DFT results

At the a mean-field microkinetic model on r2SCAN+rVV10//rev-vdW-DF2 (worse than guessing on published processes) level, thermal ALD of NiSi2 on Si-terminated NiSi2(111) from Ni(Me-amd)2, then SiH3N(CH3)2 (doses: 10 Pa for 2 s then 100 Pa for 10 s, with 5 s purges, Me-amd: N,N'-dimethylacetamidinate) (remark: this model missed its lab check; growth from the precursor alone may be false; the precursor already loosens a ligand as it lands; the model has no sink for the precursor's carbon, so any that stays limits growth; saturation is unsure, as dense layers rebuild the surface; no growth of NiSi2, with solid Si3N4 favoured; that may be false, as this functional puts deposition too far uphill) shows a net Ni atom uptake per ALD cycle at 100 °C of 0.00 atoms/nm² and a net Si atom uptake per ALD cycle at 100 °C of 0.00 atoms/nm².